Computed values

substitutional Mg on Si sites at the (011) twin boundary in C54 TiSi2, 0.88 solute atoms per nm², with a the shortest axis and c the longest | RPBE (remark: not checked against measurements; the solute's site lies off the boundary plane) | segregation energy from the same sort of site in bulk TiSi2 (negative if bound) (most stable site): 0.01 eV